Computed values

Compound, Space group, Method, Result
triclinic C16H4N2S2F6, #2, r2SCAN+rVV10, S quadrupolar coupling constant CQ (absolute value) 27.5 MHz; highest S NQR frequency 14.9 MHz
rhombohedral NaIF6, #148, r²SCAN, I quadrupolar coupling constant CQ (absolute value) 12.2 MHz; highest I NQR frequency 3.65 MHz; principal component of the electric field gradient at the fluorine site 13.5 ×10²¹ V/m²; ηQ(F) 0.05
monoclinic Ni2Pt8Zn, #12, r²SCAN, Zn quadrupolar coupling constant CQ (absolute value) 3.56 MHz; highest Zn NQR frequency 0.998 MHz
Cu2NiPaO6, C2/c, r2SCAN+U, Ni quadrupolar coupling constant CQ (absolute value) 8.87 MHz; highest Ni NQR frequency 4.44 MHz
LaCoSi3, I4mm, r²SCAN, Co quadrupolar coupling constant CQ (absolute value) 22.5 MHz; highest Co NQR frequency 4.82 MHz
orthorhombic MgZrAgIn, #47, r²SCAN, Zr quadrupolar coupling constant CQ (absolute value) 16.5 MHz; highest Zr NQR frequency 4.38 MHz; principal component of the electric field gradient at the silver site 5.69 ×10²¹ V/m²; ηQ(Ag) 0.63; principal component of the electric field gradient at the indium site 16.1 ×10²¹ V/m²; ηQ(In) 0.13
hexagonal KBaBi, #194, r2SCAN+rVV10, Ba quadrupolar coupling constant CQ (absolute value) 22.3 MHz; highest Ba NQR frequency 11.2 MHz; principal component of the electric field gradient at the bismuth site -4.64 ×10²¹ V/m²; ηQ(Bi) 0.00; Bi quadrupolar coupling constant CQ (absolute value) 47.3 MHz; highest Bi NQR frequency 7.89 MHz
Ba(XeF2)5(AsF6)2, Fmmm, r²SCAN, As quadrupolar coupling constant CQ (absolute value) 21.3 MHz; highest As NQR frequency 10.7 MHz
monoclinic NaBiSiS4, #14, r²SCAN, Bi quadrupolar coupling constant CQ (absolute value) 135 MHz; highest Bi NQR frequency 21.0 MHz; principal component of the electric field gradient at the silicon site -1.51 ×10²¹ V/m²; ηQ(Si) 0.88
Ta2Nb5Co6, R-3m, r²SCAN, Co quadrupolar coupling constant CQ (absolute value) 17.3 MHz; highest Co NQR frequency 3.69 MHz
SrTiGeO5, C2/c, r²SCAN, Ti quadrupolar coupling constant CQ (absolute value) 53.6 MHz; highest Ti NQR frequency 11.4 MHz; principal component of the electric field gradient at the germanium site 1.71 ×10²¹ V/m²; ηQ(Ge) 0.63; Ge quadrupolar coupling constant CQ (absolute value) 8.10 MHz; highest Ge NQR frequency 1.31 MHz
RbCuZnSe2, Cmme, r2SCAN+rVV10, Cu quadrupolar coupling constant CQ (absolute value) 52.5 MHz; highest Cu NQR frequency 26.8 MHz; principal component of the electric field gradient at the zinc site 1.26 ×10²¹ V/m²; ηQ(Zn) 0.81; Zn quadrupolar coupling constant CQ (absolute value) 3.73 MHz; highest Zn NQR frequency 1.02 MHz
tetragonal Rb2TlFeO4, #82, r2SCAN+U, O quadrupolar coupling constant CQ (absolute value) 5.48 MHz; highest O NQR frequency 1.63 MHz
LaPd2Ga5, Immm, r²SCAN, Pd quadrupolar coupling constant CQ (absolute value) 21.1 MHz; highest Pd NQR frequency 6.24 MHz
Cr2Cu2As3O, P4/nmm, r2SCAN+rVV10, O quadrupolar coupling constant CQ (absolute value) 1.23 MHz; highest O NQR frequency 0.368 MHz
WC-type MoN, P-6m2, r²SCAN, N quadrupolar coupling constant CQ (absolute value) 0.046 MHz; highest N NQR frequency 0.035 MHz
tetragonal Ca2NiCuN, #123, r²SCAN, Ni quadrupolar coupling constant CQ (absolute value) 12.0 MHz; highest Ni NQR frequency 6.00 MHz; principal component of the electric field gradient at the copper site -1.87 ×10²¹ V/m²; ηQ(Cu) 0.00; Cu quadrupolar coupling constant CQ (absolute value) 9.94 MHz; highest Cu NQR frequency 4.97 MHz
hexagonal Ba3Mn2HfO9, #194, r2SCAN+U, Hf quadrupolar coupling constant CQ (absolute value) 351 MHz; highest Hf NQR frequency 75.2 MHz
TiV2B2, P4/mbm, r²SCAN, V quadrupolar coupling constant CQ (absolute value) 1.03 MHz; highest V NQR frequency 0.217 MHz; principal component of the electric field gradient at the boron site 0.30 ×10²¹ V/m²; ηQ(B) 0.18; B quadrupolar coupling constant CQ (absolute value) 0.291 MHz; highest B NQR frequency 0.146 MHz
tetragonal PdCuAl2, #123, r²SCAN, Cu quadrupolar coupling constant CQ (absolute value) 1.59 MHz; highest Cu NQR frequency 0.793 MHz; principal component of the electric field gradient at the aluminum site -0.77 ×10²¹ V/m²; ηQ(Al) 0.65; Al quadrupolar coupling constant CQ (absolute value) 2.73 MHz; highest Al NQR frequency 0.766 MHz
tetragonal TaPdPt6, #123, r²SCAN, Pd quadrupolar coupling constant CQ (absolute value) 25.5 MHz; highest Pd NQR frequency 7.66 MHz
monoclinic La2N2Se, #15, r²SCAN, N quadrupolar coupling constant CQ (absolute value) 2.53 MHz; highest N NQR frequency 2.04 MHz; principal component of the electric field gradient at the selenium site -3.27 ×10²¹ V/m²; ηQ(Se) 0.31
orthorhombic NaCrAsO, #51, r²SCAN, Cr quadrupolar coupling constant CQ (absolute value) 29.9 MHz; highest Cr NQR frequency 15.3 MHz; principal component of the electric field gradient at the arsenic site -12.1 ×10²¹ V/m²; ηQ(As) 0.86; As quadrupolar coupling constant CQ (absolute value) 91.0 MHz; highest As NQR frequency 50.8 MHz
trigonal CsBiSnCl6, #149, r2SCAN+rVV10, Cl quadrupolar coupling constant CQ (absolute value) 13.8 MHz; highest Cl NQR frequency 7.91 MHz